| compound | symmetry | system | theory | remark | harmonic wavenumber shift Δν for ¹⁸O-for-¹⁶O substitution at one oxygen atom 1.82 Å from the defect's aluminum [1/cm] |
|---|---|---|---|---|---|
| hexagonal La₂O₃ | P3̄m1 | aluminum-silicon pair (AlLa–SiLa), charge -1, C1 symmetry, local vibrational mode: the 6th highest of 7, mainly a stretch of O-Al | r2SCAN | its lab check passed, but had no case like this; the structure may be metastable in r2SCAN | -11.9 |